Calculations on chalcopyrite MgSnP2 with derived from HSE06, and from the study of doping limits (r²SCAN, against HSE06's band edges) yield a span between the two doping limits of 1.27 eV.
With derived from HSE06, and from the study of doping limits (r²SCAN+rVV10, against HSE06's band edges), we obtain for o-SiP a span between the two doping limits of 2.65 eV.
Calculations on Na2 S6 Sc2 Sn1 (C2/m) with derived from HSE06, and from the study of doping limits (r²SCAN, against HSE06's band edges) yield a span between the two doping limits of 0.59 eV.
With derived from HSE06, and from the study of doping limits (r²SCAN, against HSE06's band edges), we obtain for Cd4ZnS5 (R3m) a span between the two doping limits of 2.74 eV.
Calculations on Al2 Cd1 Cs1 Ga3 Se9 Te3 Zn3 (P1) with derived from HSE06, and from the study of doping limits (r²SCAN+rVV10, against HSE06's band edges) yield a span between the two doping limits of 0.60 eV.
With derived from HSE06, and from the study of doping limits (r²SCAN, against HSE06's band edges), we obtain for Br1 P1 S1 Se1 Zn4 (I-4) a span between the two doping limits of 0.60 eV.
With derived from HSE06, and from the study of doping limits (r²SCAN, against HSE06's band edges), we obtain for Ag2 Al1 In2 Li1 Mg4 S10 (C2) a span between the two doping limits of 0.82 eV.
With derived from HSE06, and from the study of doping limits (r²SCAN+rVV10, against HSE06's band edges), we obtain for Cu4 In5 Li1 Mg10 Te20 (I-4) a span between the two doping limits of 0.73 eV.